Formula  Space group  Case  Method  Remark  Result
TiSi2  Fddd  In on Ti's site  RPBE on r2SCAN geometries  not checked against measurements  defect formation energy of dissolved In, chemical potentials fixed by bulk In and bulk Ti 4.25 eV
cubic NiAl  Pm-3m  S at a vacancy trap on the Ni sublattice, S adjacent to 8 Al and 6 Ni, including the cost of creating the Ni vacancy, relative to gas-phase S2 and pure nickel  r2SCAN+rVV10 on rescaled r2SCAN geometries  not checked against measurements  solution energy E_sol excluding zero-point energy 1.86 eV; solution energy E_sol with r²SCAN ZPE 1.86 eV
cubic RuSi  Pm-3m  chlorine in an interstitial position, most favorable position, Cl surrounded by 2 Si and 4 Ru atoms, with respect to Cl in gaseous Cl2  r²SCAN  not checked against measurements; the small cell strains the interstitial, raising its energy  solution energy E_sol excluding zero-point energy 8.85 eV; dissolution energy including zero-point vibrational energy 8.89 eV
single Na impurity atom in a bond-switched amorphous SiO2 network at ordinary density  -  net charge +1, Fermi energy at midgap, cell average over ground-state sites  DD-PBE0 on r2SCAN geometries  not checked against measurements; the glass is a bond-switching model  solution energy relative to a free Na atom -3.40 eV
added Bi atom in a-SiCN:H (H content 39 at.%)  -  net charge +3, Fermi energy at midgap, cell average over ground-state sites  r2SCAN+rVV10 on r2SCAN geometries  not checked against measurements; the glass is a bond-switching model; the glass settled further in some cells  heat of solution relative to bulk Bi 6.69 eV; solution energy relative to a free Bi atom 4.14 eV
hydrogenated amorphous silicon carbon nitride (SiCN:H) with 39 at.% H (model composition Si36N22C28H54)  -  one H2O molecule, min.-energy site, 1 cell, d(center–nearest atom) = 2.33 Å in pristine glass, min. contact d(H···N) = 1.98 Å  PBE0-D3(BJ) on r2SCAN+rVV10 geometries  not checked against measurements; the glass is a bond-switching model; for the intact gas, which may also react with the glass  incorporation energy relative to the isolated gas species (negative if bound) -0.53 eV
an extra Co atom in amorphous HfSiO4  -  charge 0, mean over cells' lowest sites  PBEsol on r2SCAN geometries  not checked against measurements; a learned potential made the glass; the glass settled further in some cells; this method may prefer other sites  heat of solution relative to bulk Co 2.98 eV; solution energy relative to a free Co atom -2.84 eV
trigonal Ta2N  P-31m  molybdenum in an interstitial position  optB86b-vdW on r2SCAN geometries  not checked against measurements; a lower, disordered structure isn't counted; it pushes an atom of N off its site  heat of solution of Mo from bulk molybdenum 8.07 eV
Si30C10O55H30 model of organosilicate glass (SiCOH) with a methyl-to-silicon ratio of 1:3  -  one H2O molecule, min.-energy site, 1 cell, d(center–nearest atom) = 2.68 Å in pristine glass, min. contact d(H···O) = 2.14 Å  PBE0-D3(BJ) on r2SCAN+rVV10 geometries  not checked against measurements; the glass is a bond-switching model  incorporation energy relative to the isolated gas species (negative if bound) -0.45 eV
orthorhombic NiSi  Pnma  germanium in an interstitial position  PBEsol on r2SCAN geometries  not checked against measurements; it pushes an atom of Si off its site  heat of solution of Ge from bulk germanium 3.32 eV
amorphous SiO2  -  one Kr atom, at one cell's lowest site, centred 3.54 Å from the nearest atom of the undisturbed glass, closest contact Kr to O 3.55 Å  PBE0-D3(BJ) on r2SCAN+rVV10 geometries  not checked against measurements; a learned potential made the glass  incorporation energy relative to the isolated gas species (negative if bound) -0.37 eV
hexagonal V2AlC  P63/mmc  silicon at the vanadium position  PBEsol on r2SCAN geometries  not checked against measurements  defect formation energy of dissolved Si, chemical potentials fixed by bulk Si and bulk V 2.57 eV
an extra Ru atom in amorphous Al3O3N  -  charge +2, Fermi level at mid-gap, mean over cells' lowest sites  PBEsol on r2SCAN geometries  not checked against measurements; a learned potential made the glass  heat of solution relative to bulk Ru 3.95 eV; solution energy relative to a free Ru atom -3.82 eV
CoAl  Pm-3m  interstitial S, most stable site, S next to 4 Co and 2 Al, S taken from H2S with release of H2  RPBE on rescaled r2SCAN geometries  not checked against measurements; run without spin, though r2SCAN would give the crystal moments; the small cell strains the interstitial, raising its energy  solution energy E_sol excluding zero-point energy 5.44 eV; solution energy E_sol with r²SCAN ZPE 5.39 eV
cubic Co  Fm-3m  nitrogen in an interstitial position, FM, lowest-energy site, N coordinated by 6 Co, relative to N2 gas  PBEsol on rescaled RPBE geometries  the same calculation in RPBE missed its lab check on heats of solution  solution energy E_sol excluding zero-point energy -0.29 eV; E_sol incl. RPBE ZPE -0.27 eV
cubic TaC  Fm-3m  molybdenum in an interstitial position  PBEsol on r2SCAN geometries  not checked against measurements  heat of solution of Mo from bulk molybdenum 10.85 eV
cubic RuAl  Pm-3m  S at a vacancy trap on the Al sublattice, S coordinated by 8 Ru and 6 Al, vacancy formation energy included, S from H2S releasing H2, removed Al referenced to elemental Al  r²SCAN  not checked against measurements  solution energy E_sol excluding zero-point energy 1.65 eV; dissolution energy including zero-point vibrational energy 1.55 eV
hydrogenated amorphous silicon carbon nitride (SiCN:H) with 21 at.% H (model composition Si46N32C26H28)  -  one Kr atom, min.-energy site, 1 cell, d(center–nearest atom) = 2.36 Å in pristine glass, min. contact d(Kr···H) = 2.42 Å  r2SCAN+rVV10  not checked against measurements; the glass is a bond-switching model; bonds of the glass change; counted from a lower form of the glass  incorporation energy relative to the isolated gas species (negative if bound) -0.27 eV; ZPE correction to the solution energy 0.01 eV
amorphous sp² network of BN  -  one Kr atom, min.-energy site, 1 cell, d(center–nearest atom) = 3.19 Å in pristine glass, min. contact d(Kr···B) = 3.19 Å  r2SCAN on r2SCAN+rVV10 geometries  not checked against measurements; the glass is a bond-switching model  incorporation energy relative to the isolated gas species (negative if bound) -0.10 eV
Ti  P63/mmc  interstitial Ag  r²SCAN  not checked against measurements; it pushes an atom of Ti off its site  heat of solution of Ag from bulk silver 2.77 eV
Mo2N  I41/amd  Ti on Mo's site  RPBE on r2SCAN geometries  not checked against measurements; the host's order may not be its lowest; the perfect host can distort, which makes this less sure; the ideal crystal is unstable in this method; may not be converged with the cell's size  defect formation energy of dissolved Ti, chemical potentials fixed by bulk Ti and bulk Mo -2.25 eV
barium interstitial in amorphous Si3N4  -  charge 0 e, most stable site in each amorphous cell, cell-averaged  PBEsol on r2SCAN geometries  not checked against measurements; a learned potential made the glass; the guest binds to a flaw of the glass in some cells; this method may prefer other sites  heat of solution relative to bulk Ba -1.97 eV; solution energy relative to a free Ba atom -4.09 eV
interstitial Pb in fluorinated silica glass (SiOF) containing 7% F  -  net charge +1, Fermi energy at midgap, cell average over ground-state sites  PBEsol on r2SCAN geometries  not checked against measurements; the glass is a bond-switching model  heat of solution relative to bulk Pb 1.95 eV; solution energy relative to a free Pb atom -1.39 eV
amorphous hydrogenated silicon nitride (SiN:H) with 20 atomic percent hydrogen (simulation cell Si44N62H26)  -  one H2 molecule, lowest-energy interstitial site of one cell, centre 2.2 Å from the nearest pristine host atom, shortest nonbonded contact H···H 2.15 Å  r2SCAN on r2SCAN+rVV10 geometries  not checked against measurements; the glass is a bond-switching model  incorporation energy relative to the isolated gas species (negative if bound) 0.12 eV
amorphous SiBCN with 8% H (modelled as Si28B24N54C8H10)  -  one Ne atom, at one cell's lowest site, centred 3 Å from the nearest atom of the undisturbed glass, closest contact Ne to H 3.00 Å  r2SCAN on r2SCAN+rVV10 geometries  not checked against measurements; the glass is a bond-switching model  incorporation energy relative to the isolated gas species (negative if bound) -0.07 eV
hexagonal NbN  P-6m2  copper at the niobium position, element-rich limits at μi = μi(pure element) or where a vacancy formation energy reaches zero, other compounds neglected  PBEsol on r2SCAN geometries  not checked against measurements  solution energy of Cu under Nb-rich conditions, relative to bulk Cu 3.99 eV; solution energy of Cu under N-rich conditions, relative to bulk Cu 1.33 eV
cubic IrAl  Pm-3m  Cl at a vacancy trap on the Ir sublattice, Cl adjacent to 8 Al and 1 Ir, including the cost of creating the Ir vacancy, relative to gas-phase Cl2 and pure iridium  RPBE on rescaled r2SCAN geometries  not checked against measurements; the real crystal is probably full of vacancies, unlike this ideal one  solution energy E_sol excluding zero-point energy 4.33 eV; solution energy E_sol with r²SCAN ZPE 4.35 eV
trigonal V2N  P-31m  tungsten at the vanadium position, element-rich limits at μi = μi(pure element) or where a vacancy formation energy reaches zero, other compounds neglected  PBEsol on r2SCAN geometries  not checked against measurements  solution energy of W under V-rich conditions, relative to bulk W 1.28 eV; solution energy of W under N-rich conditions, relative to bulk W -0.41 eV
amorphous SiO2 network averaging 1/6 OH group per Si atom (model stoichiometry Si36O75H6)  -  one HF molecule, min.-energy site, 1 cell, d(center–nearest atom) = 2.38 Å in pristine glass, min. contact d(H···O) = 1.56 Å  PBE0-D3(BJ) on r2SCAN+rVV10 geometries  not checked against measurements; the glass is a bond-switching model  incorporation energy relative to the isolated gas species (negative if bound) -0.69 eV
added Al atom in a-SiCN:H (H content 21 at.%)  -  net charge +1, Fermi energy at midgap, cell average over ground-state sites  r2SCAN+rVV10 on r2SCAN geometries  not checked against measurements; the glass is a bond-switching model; the guest binds to a flaw of the glass in some cells; the glass settled further in some cells  heat of solution relative to bulk Al -1.73 eV; solution energy relative to a free Al atom -5.47 eV
cubic RhAl  Pm-3m  carbon in an interstitial position, lowest-energy site, C coordinated by 2 Al and 4 Rh, C referenced to diamond  r²SCAN  not checked against measurements  solution energy E_sol excluding zero-point energy 4.49 eV
Li_i in a-C:H with 36 at.% H  -  charge 0 e, most stable site in each amorphous cell, cell-averaged  DD-PBE0 on r2SCAN geometries  not checked against measurements; the glass is a bond-switching model; charge or spin leaves the guest in some cells  solution energy relative to a free Li atom -1.43 eV